DFT results

Crystal, Space group, System, Functional, Remark, Result, lab value
Mn5PtNi4, P4/mmm, -, SevenNet-0 (machine-learned potential), -, enthalpy of formation -0.11 eV per atom, -
TiCr3Al2C2, P3m1, -, PBE, -, "near-Fermi-level density of states (DOS, window half-width ≈ 0.2 eV) 0.589 states/eV per atom", -
PbSnO2, P4mm, -, rev-vdW-DF2, -, atomic volume 19.0 Å³ per atom, -
alpha-stannous oxide, -, -2.4% biaxial strain parallel to (001), PBE+D3(BJ), -, strain component in the direction normal to (001) 1.417 %, -
MnTi2As2O10, P2_1/c, -, PBE+U, -, magnetization M 0.33 μB/atom, -
α-quartz SiO2, P3221, -, revPBE, -, enthalpy of formation -2.65 eV per atom, "formation enthalpy = -910.7 kJ/mol (alpha quartz, single crystal, 298.15 K)"
ZrSnO4, Pnc2, with the lattice vectors of TiSnO4, r2SCAN0, -, theoretical minimum direct energy gap 6.686 eV, -
GeSb, Pm-3m, -, r2SCAN, -, enthalpy of formation 0.48 eV per atom, -
Sn4SSeTe2, Pm, -, LDA, -, theoretical minimum direct energy gap 0.668 eV, -
Cu2CdSiSe4, I-4, +1.5% uniaxial deformation along [001], PBEsol, -, theoretical minimum direct energy gap 0.393 eV, -
YCr3Fe4O12, C2/m, -, PBE+U, -, enthalpy of formation -2.04 eV per atom, -
CdI2-type hafnium disulphide, -, -, PBE+D3(BJ), doubtful, atomic volume 21.6 Å³ per atom, -